Simulation summary

Calculations on TiRuO3 [R-3] with B1WC yield a calculated band gap of 1.45 eV.
Calculations on rhombohedral TiV3O6 [#146] with HISS yield a calculated band gap of 2.07 eV.
Calculations on rhombohedral YWN3 [#161] with HSE06 yield a calculated band gap of 2.51 eV.
Experimentally, PdCu3 (Fm-3m) at ambient pressure has a band gap of 0 eV (a metal, no gap). Calculations on L12 PdCu3 (external pressure of 3 GPa) with rMS-RPBEl yield a calculated band gap of 0.00 eV.